Calculated properties

Si2GeSn [Pmm2] was studied in SCAN, where its theoretical E_gap equals 0.0 eV.

Within rVV10, Ti₂SiAsTe₂ [P4̄m2] is found to have a theoretical E_gap of 0.0 eV.

In experiments on unstrained Ag2CO3 (monoclinic, P21/m), the band gap is 2.5 eV. monoclinic silver(I) carbonate ([001], [010] shear strain component = +0.75%) was studied in HISS, where its theoretical E_gap equals 2.9 eV.

K₂TeSOF₄ [Cm] (fixed Rb₂TeSOF₄ cell) was studied in r²SCAN, where its theoretical E_gap equals 2.5 eV.

SrCaAl₂Si₂O₈F₂ [C2] was studied in DD-RSH-CAM+SOC, where its theoretical E_gap equals 9.6 eV.

Experimentally, V3Al (Pm-3n) has a band gap of 0 eV (A15, a metal, no gap). Within HSE12s, V3Al [Pm-3n] is found to have a theoretical E_gap of 0.0 eV.

Ti2NbCu3 [P-6m2] was studied in r²SCAN, where its theoretical E_gap equals 0.0 eV.

Al₆MoWCo₄ intermetallic [I4/mmm] (fixed Ti₆MoWCo₄ cell) was studied in GGA-PBEsol, where its theoretical E_gap equals 0.0 eV.

Within HSE06+D3(BJ), Mo₂W₂Se₇S [Cm] (under uniaxial strain of -0.5% in the [001] direction) is found to have a theoretical E_gap of 1.3 eV.

In experiments on In0.25Ga0.75As (alloy, F-43m), the band gap is 1.18 eV (film, strained on GaAs, optical measurement). InGa3As4 [Pmm2] (-1% biaxial strain in the (010) plane) was studied in AM05 (remark: doubtful: the gap is so narrow that the bands may be crossed or inverted), where its theoretical E_gap equals 0.1 eV.

Ti4RhAu7 [C2/m] was studied in HISS, where its theoretical E_gap equals 0.0 eV.

Experiment gives AgCl (Fm-3m) a band gap of 3.2 eV (rock-salt, 300 K, indirect). rock salt silver(I) chloride [Fm3̄m] was studied in HLE16, where its theoretical E_gap equals 3.6 eV.

Within r²SCAN0, ScZnPO [P4/nmm] is found to have a theoretical E_gap of 2.5 eV.

Within TPSS, Pb₃SnS₂Se₂ [R3̄m] (remark: doubtful: the gap is so narrow that the bands may be crossed or inverted) is found to have a theoretical E_gap of 0.1 eV.

Within LAK, Be₃ZnS₂Se₂ [R3m] is found to have a theoretical E_gap of 2.6 eV.

Within GW (G₀W₀@HSE06), the aluminum gallium telluride Al₃GaTe₆ [P1] is found to have a theoretical E_gap of 1.5 eV.